Calculated properties

| Formula | Space group | System | Method | Remark | Result |
|---|---|---|---|---|---|
| WSe2(0001) with a B6P(0001) overlayer | - | - | r²SCAN+rVV10 | - | work of separation W_sep 0.558 J m⁻²; shortest distance across the interface 2.27 Å; potential step due to the interface dipole 0.308 eV |
| hexagonal MoTe2(0001) covered by CsN3(112) | - | - | r²SCAN+rVV10 with HSE06 band edges | - | valence band offset of CsN3 with respect to MoTe2 -0.750 eV; conduction band offset of CsN3 with respect to MoTe2 3.44 eV |
| LiSi2N3 | Cmc21 | - | r²SCAN | - | electronic contribution to the dielectric constant from r2SCAN 4.02 |
| CaP(10-10) with a GeSe(100) overlayer, fit 2 | - | - | r²SCAN+rVV10 | - | work of separation W_sep 1.04 J m⁻²; shortest distance across the interface 2.40 Å; potential step due to the interface dipole 0.896 eV |
| GaAs(100) covered by La4Ti3O12(10-14) | - | - | r²SCAN+rVV10 with HSE06 band edges | - | valence band offset of La4Ti3O12 with respect to GaAs -3.69 eV; conduction band offset of La4Ti3O12 with respect to GaAs -0.497 eV |
| Bi4Ta2O11 | P-1 | - | HSE06 with spin-orbit coupling | - | HSE06+SOC band gap 3.65 eV; HSE06 spin splitting at the valence band maximum 0.000 meV; HSE06 k-linear spin-splitting coefficient at the VBM 0.00 eV Å; Rashba character of the spin texture around the valence band maximum in HSE06 0.00 %; spin splitting at the bottom of the conduction band with the HSE06 hybrid functional 0.000 meV; linear spin-splitting coefficient at the conduction band minimum (HSE06) 0.00 eV Å |
| InAs/In0.625Al0.3125Ga0.0625As, (001) orientation, at the in-plane lattice constant of GaSb | - | - | HSE06 with spin–orbit coupling | - | conduction band offset of In0.625Al0.3125Ga0.0625As with respect to InAs 0.379 eV; valence band offset of InAs with respect to In0.625Al0.3125Ga0.0625As 0.0337 eV; computed energy gap of InAs 0.263 eV; computed energy gap of In0.625Al0.3125Ga0.0625As 0.675 eV |
| a-HfO2–Ba3Sr interface | - | - | r²SCAN | a learned potential made the glass; this method failed a lab check: effective work function on HfO₂ | effective workfunction Φ_eff 3.33 eV |
| BaSnO3(110) covered by ZnWO4(110), fit 2 | - | - | r²SCAN+rVV10 with HSE06 band edges | - | valence band offset of ZnWO4 with respect to BaSnO3 -0.279 eV; conduction band offset of ZnWO4 with respect to BaSnO3 1.48 eV |
| MoSe2(0001) with a SrHCl(001) overlayer | - | - | r²SCAN+rVV10 | - | work of separation W_sep 0.240 J m⁻²; shortest distance across the interface 3.51 Å; potential step due to the interface dipole 0.0577 eV |
| Ti deposited on ZnSe(001) | - | - | r²SCAN with HSE06 band edges | this method failed a lab check: a barrier's change between two contacts on one III–V crystal; this method failed a lab check: a barrier's change between two nitrides or other such compounds on Si or Ge | ΦBn 1.05 eV; ΦBp 1.24 eV |
| V2GaC(0001) with an Ir2Si(010) overlayer, fit 2 | - | - | r²SCAN+rVV10 | - | work of separation W_sep 5.76 J m⁻²; shortest distance across the interface 2.39 Å; contact potential across the interface 0.343 eV |
| HfH2(101) with an YGe(010) overlayer | - | - | r²SCAN+rVV10 | - | work of separation W_sep 2.21 J m⁻²; shortest distance across the interface 2.24 Å; contact potential across the interface 0.626 eV |
| NiAl(110)/1L MoSi2N4 junction | - | - | r²SCAN+rVV10 with HSE06 band edges | this method failed a lab check: a barrier's change between two contacts, against spectra | ΦBn 1.02 eV; ΦBp 1.36 eV |
| Ge4As2Te7(0001) covered by WSe2(0001) | - | - | r²SCAN+rVV10 with HSE06 band edges | - | valence band offset of WSe2 with respect to Ge4As2Te7 -0.420 eV |
| Ibam SiSe2(010) on Pna21 CdP2(100) | - | - | r²SCAN+rVV10 with HSE06 band edges | - | valence band offset of SiSe2 with respect to CdP2 -1.55 eV; conduction band offset of SiSe2 with respect to CdP2 -1.01 eV |
| Ti2AlN(0001) with a Ti5Al2C3(0001) overlayer | - | - | r²SCAN+rVV10 | - | work of separation W_sep 4.90 J m⁻²; shortest distance across the interface 2.82 Å; contact potential across the interface -0.538 eV |
| Si(111) with a SrGeTeO6(0001) overlayer | - | - | r²SCAN+rVV10 | - | shortest distance across the interface 3.19 Å |
| P63/mmc Mo2GaC(10-10) on P42/mnm MgF2(110) | - | - | r²SCAN+rVV10 | - | shortest distance across the interface 2.31 Å; potential step due to the interface dipole 0.496 eV |
| Pm-3m TmIn3(100) on Fm-3m PbSe(100) | - | - | r²SCAN+rVV10 | this method failed a lab check: work of separation | work of separation W_sep 1.42 J m⁻² |
| InSe(0001) [P-6m2] with a Ti2C(111) overlayer | - | - | r²SCAN+rVV10 | - | shortest distance across the interface 2.46 Å; potential step due to the interface dipole -0.509 eV |
| CaZn2As2(10-11) with an AlInN2(100) [wurtzite (11-20)] overlayer | - | - | r²SCAN+rVV10 | - | work of separation W_sep 1.49 J m⁻²; shortest distance across the interface 1.92 Å; potential step due to the interface dipole -0.0767 eV |
| Fm-3m Ag(110) on Cmc21 Sr2Nb2O7(010) | - | - | r²SCAN+rVV10 | - | shortest distance across the interface 2.29 Å; potential step due to the interface dipole 0.499 eV |
| Sr2Nb2O7 | Fd-3m | (110) surface plane | r²SCAN | - | valence band maximum below the vacuum level 4.4 eV |